Simulation summary

Compound  Case  Functional  Remark  Result
(101) face of α-cristobalite (SiO2) bearing 4.9 single silanols (≡Si–OH) per square nanometre  reaction O-GaMe2* + OH → O-GaMe(CH2)* + H2O (hydrogen abstraction by a radical; following O-H* + GaMe3 → O-GaMe2* + CH4; the grafted Ga is bonded to one O and one OH of the surface), calculated in a cell of 1.63 square nanometers  rev-vdW-DF2//r2SCAN+rVV10  not checked against measurements; no other adsorption site was searched  adsorption energy before reaction (negative if bound) -0.62 eV
otherwise H-covered Ge(001)-2×1  reaction GeH3C4H9(g) → GeH2C4H9* + H* (dissociative adsorption) at the two atoms of one dimer (bare Ge and bare Ge), 2.56 nm² cell  rev-vdW-DF2//r2SCAN+rVV10  not checked against measurements  adsorption energy before reaction (negative if bound) -0.55 eV; reaction energy (from the separated reactants to the product) -1.62 eV
OH/NH-terminated β-Si3N4(0001) (6.0 OH nm⁻², 6.0 NH nm⁻²)  reaction O-H* + ZnEt2 → O-ZnEt* + C2H6 (first ligand exchange), cell cross-section 1.50 nm² parallel to the surface  ωB97M-V//r2SCAN+rVV10 with a CCSD(T) cluster correction  not checked against measurements  adsorption energy before reaction (negative if bound) -0.68 eV; reaction energy (from the separated reactants to the separated products) -1.34 eV; reaction energy (from the separated reactants to the adsorbed products, before desorption) -1.66 eV; desorption energy of the gaseous product 0.32 eV
amorphous InGaZnO4 with a surface OH concentration of 6.9 × 10¹⁴ cm⁻²  etch step *Zn + *OH + HF(g) → *Zn-F + H2O(g) (HF turning OH into H2O, with its F going to Zn), simulation cell with a 1.16 nm² cross-section parallel to the surface  rev-vdW-DF2//r2SCAN+rVV10  not checked against measurements; one patch of a glass that a learned potential made; the surface is metastable, as it has a lower form  adsorption energy before reaction (negative if bound) -0.93 eV; reaction energy (from the separated reactants to the separated products) 0.28 eV; reaction energy (from the separated reactants to the separated products, at the best site found) -0.28 eV; reaction energy (from the separated reactants to the adsorbed products, before desorption) -1.10 eV
α-AlF3(01-12) at its sixfold site  ligand transfer F* + BBr3 → Br* + BFBr2, which hands Br to a top Al atom (originally bonded to 6 F), 1.92 nm² cell  HSE06-D3(BJ)//r2SCAN+rVV10  not checked against measurements  adsorption energy before reaction (negative if bound) -1.09 eV; reaction energy (from the separated reactants to the separated products) -0.37 eV; reaction energy (from the separated reactants to the adsorbed products, before desorption) -1.37 eV; desorption energy of the gaseous product 1.00 eV
H-covered 3C-SiC(001) 2×1 surface  reaction SiH2(g) + H* → SiH3* (insertion in a surface bond) at a surface Si atom, cell cross-section 1.52 nm² parallel to the surface  r2SCAN+rVV10  not checked against measurements; a structure isn't fully relaxed  adsorption energy before reaction (negative if bound) -1.09 eV; reaction energy (from the separated reactants to the product) -2.71 eV
fluorinated bixbyite In2O3(111), with 3.4 F per nm²  ligand transfer F* + AlCl(CH3)2 → CH3* + AlFCl(CH3), which hands CH3 to a top In atom (originally bonded to 3 O and 3 F), 1.78 nm² cell  ωB97M-V//r2SCAN+rVV10  not checked against measurements; the reagent may bind far more strongly at the surface's O  adsorption energy before reaction (negative if bound) -2.33 eV
fluorine-passivated α-Al2O3(0001) with 10.2 fluorine atoms per nm²  ligand transfer F* + HI → I* + HF, which hands I to a top Al atom (originally bonded to 2 O and 2 F), simulation cell with a 1.37 nm² cross-section parallel to the surface  rev-vdW-DF2//r2SCAN+rVV10  not checked against measurements; the starting site has a lower form  adsorption energy before reaction (negative if bound) -0.23 eV; reaction energy (from the separated reactants to the separated products) 0.29 eV; reaction energy (from the separated reactants to the adsorbed products, before desorption) 0.15 eV; desorption energy of the gaseous product 0.13 eV
bare Cu2O(111) surface  etch step COF2(g) → COF (on 1 Cu and 1 O) + F (on 2 Cu), with the surface's Cu-Cu formed, and Cu-Cu, Cu-Cu, Cu-O and Cu-O parted (COF2 breaking its C-F bond), simulation cell with a 1.24 nm² cross-section parallel to the surface  rev-vdW-DF2//r2SCAN+rVV10  not checked against measurements; the adsorbed state is a chemically bound adduct; the path starts from an adduct; the reference surface relaxed to a lower form; the surface is metastable, as it has a lower form  adsorption energy before reaction (negative if bound) -0.58 eV
hydroxylated HfO2(-111) of the monoclinic phase, with 2.3 terminal and 2.3 bridging OH groups per nm²  reaction O-H* + SiI4 → O-SiI3* + HI (first ligand exchange), calculated in a cell of 1.31 square nanometers  rev-vdW-DF2//r2SCAN+rVV10  not checked against measurements; includes a rearrangement of the surface; the reference surface relaxed to a lower form; the surface rearranged as it relaxed  adsorption energy before reaction (negative if bound) -1.11 eV
CuCl(110)  ligand transfer Cl* + Hacnac → acnac* + HCl (acnac = 4-iminopent-2-en-2-olate), which hands acnac to a top Cu atom (originally bonded to 3 Cl), 1.60 nm² cell  r2SCAN+rVV10  not checked against measurements; other bonds change too; the whole slab distorted, so it may not be the real surface  adsorption energy before reaction (negative if bound) -1.19 eV
bare monoclinic ZrO2(-111)  reaction SiH2Cl2 → SiH2Cl* + Cl* (dissociative adsorption), calculated in a cell of 1.33 square nanometers  HSE06-D3(BJ)//r2SCAN+rVV10  not checked against measurements  adsorption energy before reaction (negative if bound) -1.74 eV; reaction energy (from the separated reactants to the product) -2.47 eV; reaction energy (from the separated reactants to the product, at the best site found) -2.78 eV
clean InP(111)A-2×2  reaction GaCl3(g) → GaCl2* + Cl* (dissociative adsorption; GaCl2 goes to the P atom and Cl to the In atom) at two bonded surface atoms (bare In and bare P), 1.80 nm² cell  RPBE//r2SCAN+rVV10  not checked against measurements  adsorption energy before reaction (negative if bound) -1.00 eV; reaction energy (from the separated reactants to the product, at the best site found) 0.65 eV
hydroxylated rutile SnO2(110) with terminal OH at 4.7 nm⁻² and bridging OH at 4.7 nm⁻²  reaction O-H* + Sn(dmamp)2 → O-Sn(dmamp)* + Hdmamp (first ligand exchange; dmamp = 1-dimethylamino-2-methyl-2-propoxo), cell cross-section 1.29 nm² parallel to the surface  rev-vdW-DF2//r2SCAN+rVV10  not checked against measurements; sensitive to the slab's thickness  adsorption energy before reaction (negative if bound) -1.67 eV; reaction energy (from the separated reactants to the separated products) -0.71 eV; reaction energy (from the separated reactants to the separated products, at the best site found) -0.84 eV; reaction energy (from the separated reactants to the adsorbed products, before desorption) -1.22 eV; desorption energy of the gaseous product 0.51 eV
clean InAs(111)B-2×2  reaction HCl(g) → Cl* + H* (dissociative adsorption) at two atoms of one trimer (bare As and bare As), 1.92 nm² cell  ωB97M-V//r2SCAN+rVV10  not checked against measurements  adsorption energy before reaction (negative if bound) -0.25 eV; reaction energy (from the separated reactants to the product) 1.13 eV; reaction energy (from the separated reactants to the product, at the best site found) 1.12 eV
bare GaAs(110) surface  reaction SiH3(NiPr2) → SiH3* + NiPr2* (dissociative adsorption), cell cross-section 1.35 nm² parallel to the surface  r2SCAN+rVV10  not checked against measurements  adsorption energy before reaction (negative if bound) -0.82 eV; reaction energy (from the separated reactants to the product) -0.39 eV; reaction energy (from the separated reactants to the product, at the best site found) -0.44 eV
Si0.5Ge0.5(100)-(2×1):F (one F per dimer atom)  etch step F2(g) → F (on a further Si and a further Ge) + F (on a further Si), with the surface's Si-Ge parted (the first reaction of F2 near the Si-Ge dimer bond of (*GeF)(*Si)2SiF), near the site: one Ge that starts bonded to F at 1.75, Si at 2.40, Si at 2.47 and Ge at 2.44 Å, 1.22 nm² cell  rev-vdW-DF2//r2SCAN+rVV10  not checked against measurements; one random arrangement of the alloy  adsorption energy before reaction (negative if bound) -0.16 eV; reaction energy (from the separated reactants to the product) -5.40 eV
GaN(10-10) surface with one NH2 bonded to each topmost Ga atom and one H to each topmost N atom  reaction N-GaCl2* + NH3 → N-GaCl(NH2)* + HCl (co-reactant's ligand exchange; following N-H* + GaCl3 → N-GaCl2* + HCl; the grafted Ga is bonded to one N and one NH2 of the surface), calculated in a cell of 0.99 square nanometers  r2SCAN+rVV10  not checked against measurements  adsorption energy before reaction (negative if bound) -0.48 eV; reaction energy (from the separated reactants to the separated products) 1.07 eV; reaction energy (from the separated reactants to the separated products, at the best site found) 0.99 eV; reaction energy (from the separated reactants to the adsorbed products, before desorption) -0.53 eV; desorption energy of the gaseous product 1.60 eV
hydroxylated β-Ga2O3(010), with 5.8 terminal OH and 5.8 bridging OH per nm²  reaction O-SnMe3* + H2O → O-SnMe2(OH)* + CH4 (co-reactant's ligand exchange; following O-H* + SnMe4 → O-SnMe3* + CH4; the grafted Sn is bonded to one O of the surface), 1.37 nm² cell  r2SCAN+rVV10  not checked against measurements  adsorption energy before reaction (negative if bound) -1.02 eV; reaction energy (from the separated reactants to the separated products) -1.09 eV; reaction energy (from the separated reactants to the separated products, at the best site found) -1.15 eV; reaction energy (from the separated reactants to the adsorbed products, before desorption) -1.27 eV; desorption energy of the gaseous product 0.18 eV
AlN(10-10) with all outermost Al and N atoms singly capped by F and H respectively  etch step *Al + *NH2 + HCl(g) → *Al-Cl + NH3(g) (HCl turning NH2 into NH3; once the site has reacted with 1 HCl), computational cell spanning 0.93 nm² in the surface plane  rev-vdW-DF2//r2SCAN+rVV10  not checked against measurements  adsorption energy before reaction (negative if bound) -0.35 eV
β-ZrF4(-111) surface  ligand transfer F* + AlCl(CH3)2 → CH3* + AlFCl(CH3), which hands CH3 to a top Zr atom (originally bonded to 6 F), simulation cell with a 1.80 nm² cross-section parallel to the surface  RPBE//r2SCAN+rVV10  not checked against measurements  adsorption energy before reaction (negative if bound) -0.23 eV; reaction energy (from the separated reactants to the separated products) 0.63 eV; reaction energy (from the separated reactants to the adsorbed products, before desorption) 0.20 eV; desorption energy of the gaseous product 0.44 eV
(100) surface of δ-ZnCl2  ligand transfer Cl* + Sn(acac)2 → acac* + SnCl(acac), which hands acac to a top Zn atom (originally bonded to 4 Cl), simulation cell with a 1.82 nm² cross-section parallel to the surface  HSE06-D3(BJ)//r2SCAN+rVV10  not checked against measurements  adsorption energy before reaction (negative if bound) -0.83 eV; reaction energy (from the separated reactants to the adsorbed products, before desorption) 0.25 eV; reaction energy (from the separated reactants to the separated products, in the surface's lowest form found) -0.13 eV
GaF3(01-12) at its fivefold site  ligand transfer F* + SiCl(CH3)3 → Cl* + SiF(CH3)3, which hands Cl to a top Ga atom (originally bonded to 5 F), 2.01 nm² cell  r2SCAN+rVV10  not checked against measurements  adsorption energy before reaction (negative if bound) -1.27 eV; reaction energy (from the separated reactants to the adsorbed products, before desorption) -1.56 eV
clean Sc2O3(111) surface of the bixbyite phase  ligand transfer O* + SOCl2 → O-SOCl* + Cl*, which hands Cl to a top Sc atom (originally bonded to 5 O), simulation cell with a 1.67 nm² cross-section parallel to the surface  r2SCAN+rVV10  not checked against measurements  adsorption energy before reaction (negative if bound) -1.03 eV